Calculated properties

formula & symmetry & system & theory & result \\
\hline
ScCu2InO4 & C2/m & +1% biaxial strain in the (010) plane & r²SCAN & energy relative to the unstrained cell 2.302 meV/atom; mean in-plane stress, positive in tension 2.996 GPa \\
Ni2InSn & Fm-3m & -1% biaxial strain in the (001) plane & PET-OMat-S (machine-learned potential) & energy relative to the unstrained cell 0.841 meV/atom; mean in-plane stress, positive in tension -0.865 GPa \\
MoWO$_{6}$ (molybdenum tungsten oxide) & P4mm & +3% uniaxial strain along [100] & GGA-PBE & energy relative to the unstrained cell 8.215 meV/atom; uniaxial stress, positive in tension 6.181 GPa \\
chalcopyrite AgAlSe$_{2}$ & - & +3% biaxial strain in the (110) plane & GGA-PBE & energy relative to the unstrained cell 11.67 meV/atom; mean in-plane stress, positive in tension 2.448 GPa \\
zinc-blende InP & F-43m & +2.4% biaxial strain in the (110) plane, other dimensions held & PET-MAD-S 1.6 (machine-learned potential) & energy relative to the unstrained cell 13.69 meV/atom; mean in-plane stress, positive in tension 3.378 GPa \\
AlIn3NSb3 & R3m & -1.2% biaxial strain in the (0001) plane & GGA-PBEsol & energy relative to the unstrained cell 2.618 meV/atom; mean in-plane stress, positive in tension -1.297 GPa \\
K$_{2}$SeBr$_{6}$ & Fm-3m & +1% uniaxial strain along [110] & PET-OMat-S (machine-learned potential) & energy relative to the unstrained cell 0.104 meV/atom; uniaxial stress, positive in tension 0.100 GPa \\
InGaPAs & Cm & -2.25% biaxial strain in the (001) plane & GGA-PBE & energy relative to the unstrained cell 9.174 meV/atom; mean in-plane stress, positive in tension -2.626 GPa \\
TaNb$_{2}$MoCo$_{8}$ intermetallic & R3m & -1% biaxial strain in the (0001) plane & MACE-MPA-0 (machine-learned potential) & energy relative to the unstrained cell 2.862 meV/atom; mean in-plane stress, positive in tension -3.667 GPa \\
zinc-blende GaAs & F-43m & +1.6% uniaxial strain along [110] & GFN1-xTB (tight binding) & energy relative to the unstrained cell 1.379 meV/atom; uniaxial stress, positive in tension 1.158 GPa \\
MgO (magnesium oxide) & R-3m & +1.5% biaxial strain in the (0001) plane, other dimensions held & PET-MAD-S 1.6 (machine-learned potential) & energy relative to the unstrained cell 5.353 meV/atom; mean in-plane stress, positive in tension 5.899 GPa \\
MgCoO$_{2}$ (magnesium cobalt oxide) & Cm & +1% biaxial strain in the (100) plane, other dimensions held & MACE-MPA-0 (machine-learned potential) & energy relative to the unstrained cell 2.264 meV/atom; mean in-plane stress, positive in tension 2.893 GPa \\